Calculated properties

1. a-InGaZnO4, O atom (bonded to 3 In and 1 Ga; 2.75 Å from the defect) at an O vacancy (charge +2; the missing O was bonded to 2 In and 1 Ga; nearest metals In at 2.3 Å, In at 2.5 Å, Ga at 3.0 Å, In at 3.2 Å and Ga at 3.4 Å): LAK on r²SCAN geometries (remark: such values missed their lab check; a learned potential made the glass) quadrupole coupling C_Q of ¹⁷O -2.21 MHz
2. non-crystalline In–Ga–Zn oxide with [In]:[Ga]:[Zn] = 3:1:2, O atom (bonded to 2 In and 1 Ga; 1.75 Å from the defect) at interstitial H (charge +1; as a hydroxyl; nearest metals In at 2.5 Å, Zn at 2.5 Å, Zn at 2.5 Å, Ga at 2.7 Å and Ga at 3.0 Å): LAK on r²SCAN geometries (remark: such values missed their lab check; a learned potential made the glass) quadrupole coupling C_Q of ¹⁷O 3.57 MHz
3. amorphous In-Ga-Zn oxide (In:Ga:Zn = 1:1:2), O atom (bonded to 1 Ga and 2 Zn; 2.52 Å from the defect) at interstitial H (charge -1; as H on metal; nearest metals Zn at 1.7 Å, Ga at 1.7 Å, Zn at 2.9 Å, Zn at 3.0 Å and In at 3.3 Å): r²SCAN (remark: such values missed their lab check; a learned potential made the glass; usually not the lowest form at this charge; includes a lasting rearrangement of the glass) quadrupole coupling C_Q of ¹⁷O -2.26 MHz, field-gradient asymmetry η 0.69
4. non-crystalline In–Ga–Zn oxide with [In]:[Ga]:[Zn] = 2:1:1, O atom (bonded to 2 In and 2 Zn at 1.95 to 2.34 Å), sample 4, generated by quenching, no defect introduced: r²SCAN with semicore states (remark: such values missed their lab check; a learned potential made the glass) quadrupole coupling C_Q of ¹⁷O 1.28 MHz
5. amorphous indium zinc oxide with an atomic In:Zn ratio of 1:2, O atom (bonded to 1 In and 3 Zn; 3.91 Å from the defect) at interstitial H (charge -1; as H on metal; nearest metals Zn at 1.6 Å, In at 1.9 Å, Zn at 2.7 Å, Zn at 2.8 Å and Zn at 2.8 Å): LAK on r²SCAN geometries (remark: such values missed their lab check; a learned potential made the glass; the structure isn't a minimum in HSE06; usually not the lowest form at this charge) quadrupole coupling C_Q of ¹⁷O -1.47 MHz
6. amorphous In-Zn oxide (In:Zn = 1:1), O atom (bonded to 2 In and 2 Zn at 1.92 to 2.36 Å), defect-free, quenched sample 1: HSE06 on r²SCAN geometries (remark: such values missed their lab check; a learned potential made the glass) quadrupole coupling C_Q of ¹⁷O 2.85 MHz
7. amorphous gallium zinc oxide with an atomic Ga:Zn ratio of 5:1, O atom (bonded to 3 Ga; 2.82 Å from the defect) at an O vacancy (charge +2; the missing O was bonded to 3 Ga and 1 Zn; nearest metals Ga at 1.9 Å, Zn at 2.4 Å, Ga at 2.4 Å, Ga at 2.5 Å and Ga at 3.2 Å): HSE06 on r²SCAN geometries (remark: such values missed their lab check; a learned potential made the glass) quadrupole coupling C_Q of ¹⁷O 5.44 MHz
8. amorphous In-Ga oxide (In:Ga = 3:1), O atom (bonded to 4 In; to 3 In without the defect; 2.60 Å from the defect) at interstitial H (charge -1; as H on metal; nearest metals In at 1.8 Å, In at 2.0 Å, Ga at 2.8 Å, In at 3.0 Å and Ga at 3.7 Å): r²SCAN (remark: such values missed their lab check; a learned potential made the glass; usually not the lowest form at this charge) quadrupole coupling C_Q of ¹⁷O -2.16 MHz, field-gradient asymmetry η 0.67
9. non-crystalline In–Ga–Zn oxide with [In]:[Ga]:[Zn] = 2:1:3, O atom (bonded to 2 In and 2 Zn; 3.39 Å from the defect) at interstitial H (charge -1; as H on metal; nearest metals Zn at 1.7 Å, In at 2.0 Å, Zn at 3.0 Å, In at 3.0 Å and Zn at 3.5 Å): HSE06 on r²SCAN geometries (remark: such values missed their lab check; a learned potential made the glass; usually not the lowest form at this charge) quadrupole coupling C_Q of ¹⁷O 2.71 MHz
10. non-crystalline In–Ga–Zn oxide with [In]:[Ga]:[Zn] = 4:2:3, O atom (bonded to 2 In, 1 Ga and 1 Zn; 3.47 Å from the defect) at interstitial H (charge -1; as a hydroxyl; nearest metals In at 2.6 Å, In at 2.7 Å, In at 2.8 Å, In at 2.8 Å and Zn at 3.1 Å): r²SCAN (remark: such values missed their lab check; a learned potential made the glass; it may ionize in a larger cell; metals trap two of the electrons, and in HSE06 such forms are almost never as stable as charge +1; includes a lasting rearrangement of the glass) quadrupole coupling C_Q of ¹⁷O -2.18 MHz, field-gradient asymmetry η 0.67
11. amorphous In-Ga-Zn oxide (In:Ga:Zn = 1:3:6), O atom (bonded to 1 Ga and 3 Zn; 3.55 Å from the defect) at interstitial H (charge -1; as H on metal; nearest metals Ga at 1.6 Å, Ga at 2.3 Å, Zn at 2.6 Å, Zn at 3.1 Å and Zn at 3.3 Å): r²SCAN (remark: such values missed their lab check; a learned potential made the glass; usually not the lowest form at this charge) quadrupole coupling C_Q of ¹⁷O 1.33 MHz, field-gradient asymmetry η 0.55
12. amorphous indium gallium oxide with an atomic In:Ga ratio of 1:1, O atom (bonded to 2 In and 1 Ga; 2.48 Å from the defect) at interstitial H (charge -1; as H on metal; nearest metals Ga at 1.7 Å, In at 2.0 Å, In at 2.7 Å, Ga at 3.0 Å and In at 3.6 Å): HSE06 on r²SCAN geometries (remark: such values missed their lab check; a learned potential made the glass; usually not the lowest form at this charge) quadrupole coupling C_Q of ¹⁷O -3.10 MHz